Computed values

Crystal, Space group, Functional, Remark, Cross-section at the first peak of the P K edge by the Bethe-Salpeter equation [Mb]
monoclinic GaAl2P3, Cc, the Bethe-Salpeter equation for an X-ray absorption spectrum (on r2SCAN's bands), at one of P's 3 sites, 0.25
monoclinic lead selenohypodiphosphate, P2_1/c, the Bethe-Salpeter equation for an X-ray absorption spectrum (on r2SCAN's bands), -, 0.73
tetragonal LaZn2PN4, I-42m, the Bethe-Salpeter equation for an X-ray absorption spectrum (on r2SCAN's bands), -, 0.28
monoclinic elemental phosphorus, C2/m, the Bethe-Salpeter equation for an X-ray absorption spectrum (on r2SCAN's bands), at one of P's 3 sites, 0.76
marcasite-type iron diphosphide, Pnnm, the Bethe-Salpeter equation for an X-ray absorption spectrum (on r2SCAN's bands), -, 0.36
tetragonal MgHgSn2P4, I-4, the Bethe-Salpeter equation for an X-ray absorption spectrum (on r2SCAN's bands), -, 0.25
zinc-blende aluminum monophosphide, -, the Bethe-Salpeter equation for an X-ray absorption spectrum (on r2SCAN's bands), -, 0.29
CsPbPS4, Pnma, the Bethe-Salpeter equation for an X-ray absorption spectrum (on r2SCAN's bands), -, 0.87
monoclinic ZnSnSbP, Cc, the Bethe-Salpeter equation for an X-ray absorption spectrum (on r2SCAN's bands), -, 0.24
β-RuP4, P-1, the Bethe-Salpeter equation for an X-ray absorption spectrum (on r2SCAN's bands), at one of P's 6 sites, 0.40
chalcopyrite CdSnP2, I-42d, the Bethe-Salpeter equation for an X-ray absorption spectrum (on r2SCAN's bands), -, 0.23
orthorhombic KNa2P, Pmmn, the Bethe-Salpeter equation for an X-ray absorption spectrum (on r2SCAN's bands), -, 0.26